First-principles data

formula	space group	system	theory	bulk elastic modulus [GPa]
Cu1 Pt2 Zr1	P4/mmm	-	r2SCAN	203
B3 Co1 Nb1	Cmcm	-	PBEsol	307
Ir1 Ti1 Zn1	P3̄m1	-	r2SCAN	194
CaPbF₆ (calcium hexafluoroplumbate(IV))	Fm3̄m	-	r2SCAN	57
Ba2GaPS5	Pnma	no spin	r²SCAN+rVV10	32
CuCrO₄ (cupric chromate)	P1̄	-	r²SCAN+U	28
As1 Ca1 Rb1	P4/nmm	-	r²SCAN+rVV10	24
K₃Na(SO₄)₂ (tripotassium sodium disulfate)	P3̄m1	-	r2SCAN	38